Simulation summary

| formula | symmetry | method | remark | result | observed |
|---|---|---|---|---|---|
| SrAl2GeO6 | C2/c, #15 | DFT-r2SCAN | - | pressure coefficient of the band gap dE_g/dP 5.4 meV/GPa; calculated volume deformation potential of the band gap aV -0.26 eV; calculated V(∂Eg^dir/∂V) -1.12 eV; bulk modulus −V(∂P/∂V) 48.8 GPa | - |
| YScSe3 | Cmcm, #63 | DFT-r2SCAN | - | pressure coefficient of the band gap dE_g/dP -33.2 meV/GPa; calculated volume deformation potential of the band gap aV 2.48 eV; calculated V(∂Eg^dir/∂V) 1.51 eV; bulk modulus −V(∂P/∂V) 74.7 GPa | - |
| PrSiP3 | Pna21 | DFT-r2SCAN | 4f levels left out | pressure coefficient of the band gap dE_g/dP -45.7 meV/GPa; calculated volume deformation potential of the band gap aV 3.02 eV; calculated V(∂Eg^dir/∂V) 0.46 eV; bulk modulus −V(∂P/∂V) 66.2 GPa | - |
| BaAu2SiSeS3 | P1 | r2SCAN+rVV10 | - | pressure coefficient of the band gap dE_g/dP -140 meV/GPa; calculated volume deformation potential of the band gap aV 4.92 eV; calculated V(∂Eg^dir/∂V) 5.62 eV; bulk modulus −V(∂P/∂V) 35.0 GPa | - |
| TiO2 | C2/m | DFT-r2SCAN | - | pressure coefficient of the band gap dE_g/dP 8.3 meV/GPa; calculated volume deformation potential of the band gap aV -1.30 eV; calculated V(∂Eg^dir/∂V) -0.99 eV; bulk modulus −V(∂P/∂V) 158 GPa | TiO2 (phase not stated): bulk modulus 214 GPa; TiO2 (rutile, P42/mnm): pressure slope of the gap 11.9 meV/GPa (298 K, indirect edge, wavelength-modulated absorption) |
| LuNbO4 | C2/m | DFT-r2SCAN | - | pressure coefficient of the band gap dE_g/dP 0.5 meV/GPa; calculated volume deformation potential of the band gap aV -0.08 eV; calculated V(∂Eg^dir/∂V) 1.14 eV; bulk modulus −V(∂P/∂V) 155 GPa | - |
| C6H16N2O6P2Pb | C2/c, #15 | r2SCAN+rVV10 | - | pressure coefficient of the band gap dE_g/dP 23.1 meV/GPa; calculated volume deformation potential of the band gap aV -0.52 eV; calculated V(∂Eg^dir/∂V) -0.48 eV; bulk modulus −V(∂P/∂V) 22.5 GPa | - |
| aluminum monoxycarbide (Al2CO) | P-4m2, #115 | DFT-r2SCAN | - | pressure coefficient of the band gap dE_g/dP 11.6 meV/GPa; calculated volume deformation potential of the band gap aV -1.84 eV; calculated V(∂Eg^dir/∂V) -1.60 eV; bulk modulus −V(∂P/∂V) 159 GPa | - |
| monoclinic silver(I) thiocyanate | - | DFT-r2SCAN | - | pressure coefficient of the band gap dE_g/dP -132 meV/GPa; calculated volume deformation potential of the band gap aV 2.61 eV; calculated V(∂Eg^dir/∂V) 2.81 eV; bulk modulus −V(∂P/∂V) 19.8 GPa | - |
| C12H32Cl2MgN4O6 | P-1, #2 | r2SCAN+rVV10 | - | pressure coefficient of the band gap dE_g/dP -27.8 meV/GPa; calculated volume deformation potential of the band gap aV 0.37 eV; calculated V(∂Eg^dir/∂V) 0.18 eV; bulk modulus −V(∂P/∂V) 13.5 GPa | - |
| C15H8ClFO2 | P-1, #2 | r2SCAN+rVV10 | - | pressure coefficient of the band gap dE_g/dP -73.5 meV/GPa; calculated volume deformation potential of the band gap aV 0.96 eV; calculated V(∂Eg^dir/∂V) 0.88 eV; bulk modulus −V(∂P/∂V) 13.1 GPa | - |
| Cu10Te4S13 | Cm, #8 | DFT-r2SCAN | - | pressure coefficient of the band gap dE_g/dP 4.0 meV/GPa; calculated volume deformation potential of the band gap aV -0.17 eV; bulk modulus −V(∂P/∂V) 43.4 GPa | - |
| zinc manganite (ZnMn2O4) | I41/a, #88 | r2SCAN+U | - | pressure coefficient of the band gap dE_g/dP 1.9 meV/GPa; calculated volume deformation potential of the band gap aV -0.32 eV; calculated V(∂Eg^dir/∂V) -0.20 eV; fractional change in magnetic moment per fractional change in volume 0.22; bulk modulus −V(∂P/∂V) 173 GPa | ZnMn2O4 (I41/amd): bulk modulus 197 GPa |
| Mn2GaCr3O8 | R-3m | r2SCAN+U | - | pressure coefficient of the band gap dE_g/dP -2.5 meV/GPa; calculated volume deformation potential of the band gap aV 0.47 eV; calculated V(∂Eg^dir/∂V) -1.36 eV; fractional change in magnetic moment per fractional change in volume 0.21; bulk modulus −V(∂P/∂V) 187 GPa | - |
| MgNiPdO4 | Imma, #74 | r2SCAN+U | - | pressure coefficient of the band gap dE_g/dP -7.8 meV/GPa; calculated volume deformation potential of the band gap aV 1.29 eV; calculated V(∂Eg^dir/∂V) 0.60 eV; fractional change in magnetic moment per fractional change in volume -0.03; bulk modulus −V(∂P/∂V) 165 GPa | - |
| Rb2Li2CeSe4 | C2/m | r2SCAN+rVV10 | - | pressure coefficient of the band gap dE_g/dP 47.2 meV/GPa; calculated volume deformation potential of the band gap aV -1.45 eV; calculated V(∂Eg^dir/∂V) -1.46 eV; bulk modulus −V(∂P/∂V) 30.8 GPa | - |
| TlGdSe2 | R-3m, #166 | r2SCAN+rVV10 | - | pressure coefficient of the band gap dE_g/dP -71.8 meV/GPa; calculated volume deformation potential of the band gap aV 3.22 eV; calculated V(∂Eg^dir/∂V) 4.70 eV; fractional change in magnetic moment per fractional change in volume 0.00; bulk modulus −V(∂P/∂V) 44.8 GPa | - |
| Rb2KBiF6 | Fm-3m | DFT-r2SCAN | - | pressure coefficient of the band gap dE_g/dP 9.0 meV/GPa; calculated volume deformation potential of the band gap aV -0.30 eV; calculated V(∂Eg^dir/∂V) -0.47 eV; bulk modulus −V(∂P/∂V) 33.2 GPa | - |
| Pb7SnTe8 | Fm-3m, #225 | r2SCAN+rVV10 | - | pressure coefficient of the band gap dE_g/dP -60.6 meV/GPa; calculated volume deformation potential of the band gap aV 2.73 eV; bulk modulus −V(∂P/∂V) 45.1 GPa | - |
| Ba2LaTaO6 | R-3, #148 | DFT-r2SCAN | - | pressure coefficient of the band gap dE_g/dP 12.8 meV/GPa; calculated volume deformation potential of the band gap aV -1.67 eV; calculated V(∂Eg^dir/∂V) -3.20 eV; bulk modulus −V(∂P/∂V) 131 GPa | - |
| SrGeP2 | I-42d, #122 | DFT-r2SCAN | - | pressure coefficient of the band gap dE_g/dP -48.4 meV/GPa; calculated volume deformation potential of the band gap aV 2.23 eV; calculated V(∂Eg^dir/∂V) 6.32 eV; bulk modulus −V(∂P/∂V) 46.1 GPa | - |
| NdPS | Pnma, #62 | DFT-r2SCAN | 4f levels left out | pressure coefficient of the band gap dE_g/dP 21.5 meV/GPa; calculated volume deformation potential of the band gap aV -1.71 eV; calculated V(∂Eg^dir/∂V) 0.88 eV; bulk modulus −V(∂P/∂V) 79.8 GPa | - |
| Ba2BiAlTe5 | Cmc21 | r2SCAN+rVV10 | - | pressure coefficient of the band gap dE_g/dP -18.8 meV/GPa; calculated volume deformation potential of the band gap aV 0.61 eV; calculated V(∂Eg^dir/∂V) 0.40 eV; bulk modulus −V(∂P/∂V) 32.3 GPa | - |
| BaCa3Se4 | P4/mmm, #123 | r2SCAN+rVV10 | - | pressure coefficient of the band gap dE_g/dP -50.7 meV/GPa; calculated volume deformation potential of the band gap aV 2.46 eV; calculated V(∂Eg^dir/∂V) 2.46 eV; bulk modulus −V(∂P/∂V) 48.5 GPa | - |